InF3(01-12) slab, top In atom (originally bonded to 6 F) carrying 2 OiPr (the surface has 2 F fewer), in-plane supercell area: 1.17 nm2 by r²SCAN+rVV10 (remark: a state may be metastable) → Bader charge of the In atom 2.15 e, total Bader charge of the ligands -1.16 e, outward displacement of the In atom 0.11 Å, length of the In atom's shortest bond to the surface 2.09 Å, number of the In atom's remaining bonds to the surface 4